Formula; Symmetry; Method; Result; observed
MgTa5C6; C2/m; r2SCAN; calculated electronic band gap Eg with SOC included 0.00 eV; -
KCu(SO4)2; No. 12; r2SCAN; "shortest S–O distance 1.44 Å; shortest Cu–O distance 1.85 Å; shortest K–O distance 2.71 Å"; -
CaCeReH6; No. 216; HSE06; calculated minimum direct band gap 2.90 eV; -
Ba2MgAs2; Ibam; r²SCAN+rVV10; "ratio of bulk modulus to shear modulus 2.18; speed of sound (longitudinal) 3.77 km/s; shear sound velocity 2.01 km/s; average elastic wave velocity vm 2.24 km/s; θD 211 K; glass limit of κ_lat 0.43 W/m·K"; -
LaF3; No. 165; HSE06; calculated band-gap energy 9.8 eV; band gap 9.7 eV
Sr6Pd2Pt; Pnnm; r2SCAN; formation energy from the elements -0.5 eV per atom; -
Nb2PdSi2; No. 12; r2SCAN; volume 15 Å³/atom; -
ScZrRuAg; No. 99; r2SCAN; maximum ρλ over the transport axes 11.0 ×10⁻¹⁶ Ω m²; -